DFT results

amorphous InGaZnO4 with a low mass density of 5.24 g cm⁻³, Ga atom (neighbours O at 1.80, 1.83, 1.85 and 1.86 Å; nearest metal In at 2.98 Å; 4.4 Å from the defect) at an O vacancy (charge +1; the missing O was bonded to 2 Ga and 1 Zn; nearest metals Ga at 1.8 Å, Zn at 2.1 Å, Ga at 2.7 Å, Zn at 3.1 Å and Zn at 3.6 Å) by r2SCAN meta-GGA (remark: not checked against measurements; a learned potential made the glass; this method's Ga and In couplings were 30 to 70% too small in two measured radicals; the isotropic part lacks core polarization; this form is never the stable one in HSE06) => isotropic component of the ⁶⁹Ga hyperfine coupling tensor 66.7 MHz, principal hyperfine parameter Aii(⁶⁹Ga), smallest by absolute value 64.1 MHz, intermediate-magnitude principal value of the ⁶⁹Ga hyperfine tensor 64.4 MHz, principal value of A(⁶⁹Ga) with the largest magnitude 71.7 MHz